First-principles data

At the r²SCAN level, Ir_{i} in monoclinic hafnia (#14) (charge state +3) shows a Q_O (Bader, single atom at r = 3.4 Å from the defect centre) of -1.35 e and a q_Bader(O) averaged over 2 atoms 4.1 Å from the defect center of -1.34 e.

According to rev-vdW-DF2//r2SCAN+rVV10, the reaction Mo(MeCp)(CO)2(NO) → O* + C8H7MoNO2* (Mo(MeCp)(CO)2(NO) = dicarbonyl(methylcyclopentadienyl)(nitrosyl)molybdenum) at a full inhibitor layer of bis(dimethylamino)dimethylsilane (bound by SiMe2(NMe2)2 → SiC6H17N2* + ½ H2; 2.0 per nm²), less one molecule per cell, on Mo(110) (clean surface) (A = 1.54 nm² per cell) (remark: not checked against measurements; from a constrained structure, not a true saddle) has a saddle-point energy relative to the isolated reactants of -7.10 eV and an inhibitor-induced shift in transition-state energy (inhibited minus uninhibited surface, each at its best site) of -0.95 eV.